DFT results

Crystal, Space group, Functional, Enthalpy of formation [eV/atom]
CaNb2O4, Pbcm, DFT (r2SCAN), -2.93
Ba2V2O7, P-1, DFT (r2SCAN), -3.05